{"compound": "a free-standing (011) film of 8 cation layers cut from monoclinic (P21/c) Hf0.5Zr0.5O2", "system": "Hf and Zr in alternate planes, at +1.5% biaxial strain, bare", "method": "r2SCAN+rVV10", "remark": "not checked against measurements", "mean cation Bader charge in cation layer 7 (counted from the face with the higher vacuum level) [e]": 2.65, "mean cation Bader charge in cation layer 8 (counted from the face with the higher vacuum level) [e]": 2.60}
{"compound": "freestanding ZrO₂ membrane with (1̄01) faces and 8 cation layers, derived from the monoclinic P21/c polymorph", "system": "with 3 adsorbed NH₃ per face in a 35 Å² surface unit cell", "method": "r2SCAN+rVV10", "remark": "not checked against measurements; some molecules are loosely bound and turn easily; sensitive to the arrangement of H", "mean cation Bader charge in cation layer 7 (counted from the face with the higher vacuum level) [e]": 2.68, "mean cation Bader charge in cation layer 8 (counted from the face with the higher vacuum level) [e]": 2.63}